First-principles data

[scalar-relativistic CCSD(T)] an isolated pair of neutral Al and Pb atoms, lowest electronic state found, head-on collision, by centre-of-mass energy (remark: not checked against measurements): distance of closest approach r0 at E = 300 eV = 0.828 Å
[ωB97M-V//ωB97X-D3(BJ)] the gas-phase dissociative ionization e⁻ + YH(vinyl)2 → Y(vinyl)2⁺ + H + 2 e⁻ (remark: not checked against measurements): thermodynamic threshold energy at 0 K = 8.46 eV
[B2GP-PLYP-D3(BJ)//ωB97X-D3(BJ)] dissociative electron capture by (CF₃)₂CHOH in the gas phase giving CF₃CHCF₃ + OH⁻, parent molecule: hexafluoroisopropanol (remark: not checked against measurements): thermodynamic threshold energy at 0 K = 2.22 eV
[ωB97M-V/SMD//B3LYP-D4] reaction of Si(NH₂)₃-NHSiF₃ (SiN cluster model) with liquid water to break the Si-N bond, pure water, 3 explicit water molecules added, via the associative pathway (remark: this method missed its lab check; the change with temperature is unreliable; probably overstates the barrier, as another protonated group would leave first; ωB97M-V's Si-N barriers are far below those from measured etch rates): overall free-energy barrier ΔG‡ (80 °C, largest climb from the reactants or any earlier minimum, even an off-pathway one) = 92.4 kJ mol⁻¹, log10 k (Eyring, per bond, k in s⁻¹, 80 °C, pure water) = -0.8, overall free-energy barrier ΔG‡ (160 °C, largest climb from the reactants or any earlier minimum, even an off-pathway one) = 105.4 kJ mol⁻¹, log10 k (Eyring, per bond, k in s⁻¹, 160 °C, pure water) = 0.2